| formula | space group | case | theory | remark | result |
|---|---|---|---|---|---|
| Zn2CdSb2P4 | P-42m | - | optB88-vdW | doubtful: the cell and its end members may not have kept one structure | ΔH_mix relative to Zn3Sb2P4 (P-43m) and Cd3Sb2P4 (P-43m) -6.778 meV/atom |
| Al2NP (11-20) | P3m1 | 3.5 Å thick | DFT-HSE06 | - | computed bandgap 3.6 eV |
| wurtzite CdTe (10-10) | - | 11.9 Å thick | SevenNet-0 (machine-learned potential) | - | surface formation energy 0.2 J m⁻² |
| SnF4 | I4/mmm | ultrathin sheet, 1 monolayer | r²SCAN+D3(BJ) | - | cleavage energy Ecl 0.5 J m⁻² |